Calculated properties

Task: estimate the GGA-PBE result for MnCr(BO3)2 (P-1).
Answer: calculated bandgap energy 0.49 eV

Q: What does HSE give for Cs2CaTa2O7 (I4/mmm)?
A: The calculated bandgap energy is 3.56 eV.

Q: What does GGA-PBE give for Sc3Ru3BP2 (P-62m)?
A: The calculated bandgap energy is 0.00 eV.

Task: estimate the HSE result for K2Li2GeS4 (C222).
Answer: calculated bandgap energy 3.28 eV

Q: What does evGW0 give for Li2ZnTiO4 (P21)?
A: The calculated bandgap energy is 6.96 eV.

Q: What does HSE give for AcOF (R-3m)?
A: The calculated bandgap energy is 5.38 eV.

Q: What does r²SCAN give for LiCrTi2O6 (I41/amd)?
A: The calculated bandgap energy is 0.98 eV.

Q: What does HSE give for RbOH (P4mm)?
A: The calculated bandgap energy is 5.62 eV.

Task: estimate the r²SCAN result for KAgZn2F6 (P4/mmm).
Answer: calculated bandgap energy 3.06 eV

Q: What does r2SCAN+U give for Li3Co3Te2O12 (P-1)?
A: The calculated bandgap energy is 0.88 eV.

Task: estimate the r²SCAN result for BaMgCu2P2 (P-3m1).
Answer: calculated bandgap energy 0.00 eV

Task: estimate the HSE result for CsRbAt2 (R-3m).
Answer: calculated bandgap energy 3.96 eV

Q: What does HSE give for RbK4As2 (R-3m)?
A: The calculated bandgap energy is 0.41 eV.

Task: estimate the HSE result for K4MgP2 (R-3m).
Answer: calculated bandgap energy 1.16 eV

Task: estimate the DD-r2SCANH with spin-orbit coupling result for Cu3TaTe4 (P-43m).
Answer: calculated bandgap energy 1.70 eV

Q: What does HSE06 with spin-orbit coupling give for Zn2AlAsTe2 (P3m1)?
A: The calculated bandgap energy is 1.45 eV.